Computed values

Task: estimate the DFT (r2SCAN) result for orthorhombic Ca2Cu4Al5 [Fmmm, no. 69].
Answer: cell volume per atom 17.8 Å³ per atom

Task: estimate the r²SCAN+rVV10 result for orthorhombic Ba2AuPaTe5 [Cmc21, no. 36].
Answer: hull distance 0.0 meV atom⁻¹, cohesive energy 4.40 eV per atom, ρ_calc 7.15 g cm⁻³ and formation energy per atom including spin-orbit coupling -1.337 eV per atom

Q: What does DFT (r2SCAN) give for Hf2AuSb3 [P-4m2]?
A: The G-modulus is 44.3 GPa, the E is 117 GPa, the lateral contraction ratio ν is 0.32, the ρ_calc is 11.2 g cm⁻³, the inverse volume compressibility is 107 GPa and the Ranganathan–Ostoja-Starzewski anisotropy index is 1.0.

Q: What does r²SCAN+rVV10 give for monoclinic C17H21BrO [P21, no. 4]?
A: The mean Bader effective charge Q_B of C is 0.05 e, the mean Bader effective charge Q_B of H is 0.02 e, the mean Bader effective charge Q_B of O is -1.13 e and the mean Bader effective charge Q_B of Br is -0.11 e.